DFT results

| Crystal | Case | Method | Remark | Binding energy (positive if bound) relative to interstitial F 5.1 Å into the Al0.25Ga0.75N (Fermi level at mid-gap of Al0.25Ga0.75N) [eV] | Binding energy (positive if bound) relative to interstitial F 5.1 Å into the Al0.25Ga0.75N (Fermi level at the CBM of Al0.25Ga0.75N) [eV] |
|---|---|---|---|---|---|
| •N≡Ga3 dangling bond with an added F, near the interface of Al<sub>2</sub>O<sub>3</sub> on Al<sub>0.25</sub>Ga<sub>0.75</sub>N(0001) | in the Al<sub>0.25</sub>Ga<sub>0.75</sub>N, 1.2 Å away from interface 2 with Al<sub>2</sub>O<sub>3</sub>, nitrogen face (000-1) | HSE06 | one site in one model; the site was built around H, so may be tight; a lower structure may be missing; the passivant doesn't stay bonded at the defect; the defect moves or rebonds away from this site; its depth differs with its charge; not checked against measurements | 2.27 | 2.19 |